r2SCAN gives a Zn atom (bonded to 4 O; 3.17 Å from the defect) at an O vacancy with one H 2.6 Å away (charge -1; as H on metal; the missing O was bonded to 3 In; the metals nearest to the vacant site are In at 1.9 Å, In at 2.2 Å, In at 2.3 Å, In at 2.9 Å and Zn at 3.2 Å) in amorphous In-Ga-Zn oxide (In:Ga:Zn = 10:1:1) (remark: such values missed their lab check; a learned potential made the glass; it may ionize in a larger cell; metals trap two of the electrons, and in HSE06 such forms are almost never as stable as charge +1) a ⁶⁷Zn NQCC (C_Q) of -17.9 MHz and a quadrupolar asymmetry of 0.72.
r2SCAN+rVV10 gives a single NbOI₂-type layer of TaOFCl placed with F at the top and Cl at the bottom (relaxed from a polar start) (remark: not checked against measurements; it has no polar well) a height difference h between the uppermost and lowermost atomic planes of 3.53 Å and a voltage of the top-side vacuum with respect to the bottom-side vacuum of -1.079 V.
PW6B95-D3(BJ)//ωB97X-D3(BJ) predicts that the gas-phase protolysis ScBr2F + HF → ScBrF2 + HBr (remark: the same calculation in ωB97M-V missed its lab check on transition metals' reaction enthalpies) has an enthalpy change of the reaction at 298 K of -16.4 kJ/mol.
rev-vdW-DF2 with HSE06 band edges predicts that Al-site Rh (RhAl) in Al₄Sb₃As [#215] (an ordered alloy, with the pure elements as reservoirs) (remark: a lower state may be missing; not checked against measurements) has an energy of defect formation with the Fermi level at the gap centre of 1.69 eV and a thermodynamically stable charge state at EF = E_VBM + Eg/2 of 0.00 e.
rev-vdW-DF2 predicts that bilayer MoSSe in AbA/AbA stacking with the Se planes facing (bottom layer S-Mo-Se, top layer Se-Mo-S, read upward) (at +4% biaxial strain, sites lettered from the bottom, anions in capitals) (remark: not checked against measurements; sensitive to the choice of valence shells) has an energy measured from that of the AbA BcB registry of 80.65 meV per unit cell and a vdW gap d_vdW (atomic plane to atomic plane) of 3.800 Å.
r2SCAN ΔSCF on r2SCAN+rVV10 geometries gives a Ru atom (bonded to 10 C, and to Al of the surface) of intact adsorbed RuCp2 on bare a-Al₂O₃ (coverage 0.90 per nm²) (remark: not checked against measurements; one small patch, and a learned potential made the glass; a bond of the surface opens; less sure for a transition metal in a compound) a core-level Ru 3d5/2 binding-energy shift (relative to Ru bonded to 10 C in gaseous RuCp2) of 2.23 eV, an initial-state part of the Ru 3d5/2 shift (relative to Ru bonded to 10 C in gaseous RuCp2) of 3.13 eV and a final-state (screening) part of the Ru 3d5/2 shift (relative to Ru bonded to 10 C in gaseous RuCp2) of -0.90 eV.
r2SCAN on r2SCAN+rVV10 geometries gives intact adsorbed HexSH on pristine Cu(111) (coverage 0.67 per nm²) an adsorbate-modified work function of 3.99 eV.
PBEsol on HSE06 geometries predicts that the vacancy–C complex (VO–CO) in HZO [#7] (polar orthorhombic phase, Hf and Zr in alternate (001) planes, charge -1, spin 1/2, on the O site with 1 Hf and 2 Zr at a mean 2.11 Å and the O site with 2 Hf and 2 Zr at a mean 2.19 Å, about C1 symmetry, nucleus: Hf with 6 O at 2.09 to 2.29 Å and 1 C at 2.15 Å, 6.35 Å from the atom with the most spin) (remark: this charge is never the stable one; the isotropic part lacks core polarization) has a Hf-177 isotropic HFCC of 40.1 MHz and a dipolar ¹⁷⁷Hf hyperfine coupling constant T (A∥ = a_iso + 2T) of 1.45 MHz.
optB88-vdW//rev-vdW-DF2 predicts that decomposition of adsorbed AlH(CH₃)₂ to adsorbed AlH(CH₃) and adsorbed CH₃ on Al/Ru-terminated RuAl(110) (remark: this method puts whole depositions too far uphill) has a ΔEr (each adsorbed species calculated separately) of -0.32 eV.
r2SCAN molecular dynamics gives the recoil ejection of S from the surface of reconstructed bare monoclinic HfO₂(001), then sulfur-substituted (S for O, 0.9 per 100 Å²) (kick along the outward normal to the S atom, which has 3 S-Hf bonds to the surface and is outermost, 1.06 nm² cell at 0 K, one trajectory after a recoil of 8.566 eV) a displacement of S along the outward surface normal after 93.75 fs of 3.54 Å.
RPBE on r2SCAN geometries predicts that Si-site Sb (SbSi) in nickel disilicide [#225] (rich limits set by the pure elements or spontaneous vacancies, ignoring other compounds) (remark: not checked against measurements) has a Sb impurity formation energy in the Ni-rich limit, referenced to bulk Sb of 1.27 eV and a Sb impurity formation energy in the Si-rich limit, referenced to bulk Sb of 1.74 eV.
HSE06-D3//r2SCAN+rVV10 gives EtOH adsorbed on bare InAs(110) (coverage 0.64 per nm², intact) (remark: the same calculation in r2SCAN+rVV10 missed its lab check) a ΔE_ads (negative means binding) of -0.97 eV.
DD-PBE0 on HSE06 geometries gives the La–Al complex (LaHf–AlSi) in hafnium silicate [#141] (charge -1, spin 1/2, about C1 symmetry, nucleus: Si with 4 O at 1.62 to 1.64 Å, 2.95 Å from the atom with the most spin) a Voronoi spin population of the atom of -0.002 electrons.
r2SCAN predicts that the (100) facet of palladium monosilicide [#62] (MnP-type structure, axes b < a < c, 16.7 Å slab, a corrugated cut whose sides interlock by 0.03 Å, with Pd outermost on both sides, reconstructed in a cell of 6.13 × 6.91 Å) has a work function φ of 4.9 eV.
G0W0@ωB97X-D3(BJ)//ωB97X-D3(BJ) predicts that gaseous CHF2O (name: difluoromethoxy radical) (remark: not checked against measurements) has an ionization energy of occupied level 1, counted from the highest, degenerate levels grouped of 13.5 eV, an ionization energy of occupied level 2, counted from the highest, degenerate levels grouped of 14.2 eV, an ionization energy of occupied level 3, counted from the highest, degenerate levels grouped of 14.6 eV, an ionization energy of occupied level 4, counted from the highest, degenerate levels grouped of 15.8 eV, an ionization energy of occupied level 5, counted from the highest, degenerate levels grouped of 15.8 eV and an ionization energy of occupied level 6, counted from the highest, degenerate levels grouped of 16.5 eV.
r2SCAN gives an O atom (bonded to 1 Ga and 2 Zn; 2.78 Å from the defect) at an O vacancy (charge 0; the missing O was bonded to 1 Ga and 3 Zn; nearest metals Zn at 1.4 Å, Ga at 1.7 Å, Zn at 1.9 Å, Zn at 2.4 Å and Zn at 3.4 Å) in amorphous oxide of Ga and Zn in the atomic ratio 1:2 (remark: such values missed their lab check; a learned potential made the glass) a ¹⁷O C_Q of 4.76 MHz and a quadrupolar asymmetry of 0.77.